| crystal | case | functional | remark | result |
|---|---|---|---|---|
| an isolated pair of neutral C and In atoms | lowest electronic state found, spin-unrestricted | scalar-relativistic r²SCAN | - | 2M_S at R = 1 Å 1; 2M_S at R = 1.1 Å 1; 2M_S at R = 1.2 Å 1; 2M_S at R = 1.3 Å 1; 2M_S at R = 1.4 Å 1; 2M_S at R = 1.5 Å 1 |
| an isolated pair of neutral Se and Sr atoms | lowest electronic state found, spin-unrestricted | scalar-relativistic PBE0 | unlike r2SCAN's | 2M_S at R = 1.3 Å 0.00 |
| Cs–Bi pair (neutral atoms, isolated) | lowest electronic state found, spin-unrestricted | scalar-relativistic PBE0 | unlike r2SCAN's | 2M_S at R = 0.7 Å 4 |
| an isolated pair of neutral V and Cr atoms | lowest electronic state found, spin-unrestricted | scalar-relativistic ωB97M-V | unlike r2SCAN's | 2M_S at R = 0.35 Å 1 |
| O–Tc pair (neutral atoms, isolated) | lowest electronic state found, spin-unrestricted | scalar-relativistic r²SCAN | - | 2M_S at R = 1 Å 1; 2M_S at R = 1.1 Å 1; 2M_S at R = 1.2 Å 1; 2M_S at R = 1.3 Å 1; 2M_S at R = 1.4 Å 1; 2M_S at R = 1.5 Å 5 |
| Na–Co pair (neutral atoms, isolated) | lowest electronic state found, spin-unrestricted | scalar-relativistic r²SCAN | - | 2M_S at R = 0.5 Å 0.00; 2M_S at R = 0.6 Å 0.00; 2M_S at R = 0.7 Å 0.00; 2M_S at R = 0.8 Å 0.00; 2M_S at R = 0.9 Å 0.00; 2M_S at R = 1 Å 0.00 |
| Mo–Ta pair (neutral atoms, isolated) | lowest electronic state found, spin-unrestricted | scalar-relativistic r²SCAN | spin-contaminated, so the true ground state's may differ | 2M_S at R = 2 Å 1 |
| B–Zn pair (neutral atoms, isolated) | lowest electronic state found, spin-unrestricted | scalar-relativistic CCSD(T) | unlike r2SCAN's | 2M_S at R = 1.6 Å 1 |
| Ge–Xe pair (neutral atoms, isolated) | lowest electronic state found, spin-unrestricted | scalar-relativistic PBE0 | unlike r2SCAN's | 2M_S at R = 0.35 Å 2; 2M_S at R = 0.4 Å 2 |
| He–Li pair (neutral atoms, isolated) | lowest electronic state found, spin-unrestricted | scalar-relativistic r²SCAN | - | 2M_S at R = 2 Å 1; 2M_S at R = 2.2 Å 1; 2M_S at R = 2.4 Å 1; 2M_S at R = 2.6 Å 1; 2M_S at R = 2.8 Å 1; 2M_S at R = 3 Å 1 |
| Si–Cl pair (neutral atoms, isolated) | lowest electronic state found, spin-unrestricted | scalar-relativistic r²SCAN | - | 2M_S at R = 0.4 Å 3; 2M_S at R = 0.45 Å 3; 2M_S at R = 0.5 Å 3; 2M_S at R = 0.6 Å 1; 2M_S at R = 0.7 Å 1; 2M_S at R = 0.8 Å 1 |
| an isolated pair of neutral Y and Te atoms | lowest electronic state found, spin-unrestricted | scalar-relativistic MP2 | unlike r2SCAN's | 2M_S at R = 1.6 Å 1 |
| Be–Tl pair (neutral atoms, isolated) | lowest electronic state found, spin-unrestricted | scalar-relativistic r²SCAN | - | 2M_S at R = 0.15 Å 1; 2M_S at R = 0.2 Å 1; 2M_S at R = 0.25 Å 1; 2M_S at R = 0.3 Å 1; 2M_S at R = 0.35 Å 1; 2M_S at R = 0.4 Å 1 |
| an isolated pair of neutral Tl and Bi atoms | lowest electronic state found, spin-unrestricted | scalar-relativistic MP2 | unlike r2SCAN's | 2M_S at R = 2.2 Å 0.00 |
| Kr–Ag pair (neutral atoms, isolated) | lowest electronic state found, spin-unrestricted | scalar-relativistic MP2 | unlike r2SCAN's | 2M_S at R = 0.5 Å 1 |
| an isolated pair of neutral Li and Hf atoms | lowest electronic state found, spin-unrestricted | scalar-relativistic PBE0 | unlike r2SCAN's | 2M_S at R = 0.45 Å 1; 2M_S at R = 1.8 Å 1 |